Co3HgC in Pm-3m / r²SCAN / electronic density of states near the Fermi level (within about 0.2 eV): 0.509 states/eV per atom / spin polarisation near the Fermi level: -55.38 % / maximum local spin moment: 1.686 μB
monoclinic CoGe, +1.5% shear, axes [010] and [100] / GGA-PBE / electronic density of states near the Fermi level (within about 0.2 eV): 0.592 states/eV per atom / strain energy: 0.911 meV atom⁻¹ / shear stress: 1.434 GPa
SrBiNO2 in I4/mcm, at 5 GPa / GGA-PBEsol (remark: doubtful) / electronic density of states near the Fermi level (within about 0.2 eV): 0.321 states/eV per atom
Tl in P63/mmc, at 3 GPa / r²SCAN / electronic density of states near the Fermi level (within about 0.2 eV): 0.399 states/eV per atom / average vF: 11.91 10⁵ m/s
NiCoSi2 in P4/mmm, lattice parameters set to IrCoSi2 values / TPSS / electronic density of states near the Fermi level (within about 0.2 eV): 0.615 states/eV per atom / average vF: 3.811 10⁵ m/s
Li3Al2 in R-3m, +1% biaxial strain parallel to (0001) / GGA-PBEsol / electronic density of states near the Fermi level (within about 0.2 eV): 0.199 states/eV per atom / strain energy: 1.297 meV atom⁻¹ / average in-plane normal stress (+ tensile, − compressive): 1.249 GPa
TaInSe2 in P-6m2 / DFT-LDA / electronic density of states near the Fermi level (within about 0.2 eV): 0.386 states/eV per atom / average vF: 4.444 10⁵ m/s
Au5Sb in R32 / PBE+D3(BJ) / electronic density of states near the Fermi level (within about 0.2 eV): 0.289 states/eV per atom